First-principles data

r2SCAN meta-GGA gives Fe3In4 (C2/m) a theoretical bandgap of 0.0 eV.
GAM predicts that a neutral hafnium-site vacancy in a sheet of HfPtSe2Te2 (supercell size: 36 atoms, reference: pure elements) (remark: doubtful: it includes the strain energy of another functional's geometry) has a formation energy of 3.0 eV.
optPBE-vdW predicts that Zr2ZnN (Cmcm) has a D(E) averaged from about 0.4 eV below to about 0.4 eV above EF of 0.481 states/eV per atom.
HISS gives the (010) WMoGe2Si2 surface (Amm2) (film 6.9 angstroms in thickness) (remark: doubtful) a D(E) averaged from about 0.2 eV below to about 0.2 eV above EF of 0.471 states/eV per atom.
r2SCAN meta-GGA gives the (11-20) ZnAlAsSe surface (R3m) (film 6.0 angstroms in thickness) a specific surface energy of 0.7 J m-2.
GGA-PBEsol predicts that K2CuBrCl6 (I4/mmm) (remark: doubtful) has a mh* (harmonic average over directions) of 0.402 m0.
r2SCAN meta-GGA gives the (10-10) Y2Ni3Cu surface (P6_3/mmc) (film 8.8 angstroms in thickness) an E_vac − EF of 3.1 eV.
r2SCAN meta-GGA predicts that a mercury-on-lithium substitution in Li2Cu2TeO6 (C2/m) (1 in every 8 substituted) has a unit-cell edge length a of 5.770 angstrom, a unit cell dimension b of 8.659 angstrom, a lattice constant c of 5.449 angstrom, a mean dopant-site bond length (CN = 4) of 2.272 angstrom and a relative change in volume per atom of 5.130 %.